Calculated properties

[vdW-DF-cx] monoclinic NbTe2 (space group C2/m): net magnetization = 0.00 Bohr magnetons per atom
[r²SCAN] La3PI3 (space group I4132): net magnetization = 0.00 Bohr magnetons per atom
[r²SCAN] Ga4 In2 O9 (space group P-3c1, #165): net magnetization = 0.00 Bohr magnetons per atom
[r²SCAN] Ga3 Rh2 Sr1 (space group P6/mmm, #191): net magnetization = 0.00 Bohr magnetons per atom
[r²SCAN] C1 Hf3 Zn3 (space group Fd-3m, #227): net magnetization = 0.00 Bohr magnetons per atom
[r²SCAN] N6 W1 Zr3 (space group Ia-3, #206): net magnetization = 0.00 Bohr magnetons per atom
[r²SCAN+rVV10] Ba2 Cu1 Pt1 (space group Amm2, #38): net magnetization = 0.00 Bohr magnetons per atom
[r²SCAN] chalcopyrite lithium gallium telluride (space group I-42d, #122): net magnetization = 0.00 Bohr magnetons per atom
[r²SCAN0] Hf7WO16 (space group P1) (remark: the magnetic order is undecided): net magnetization = 0.08 Bohr magnetons per atom
[r²SCAN] Ti4RuAg (space group P4/mmm): net magnetization = 0.00 Bohr magnetons per atom
[r²SCAN] Nb2Cu (space group Fmmm): net magnetization = 0.00 Bohr magnetons per atom
[r²SCAN] CuAlTeSe (space group Cc): net magnetization = 0.00 Bohr magnetons per atom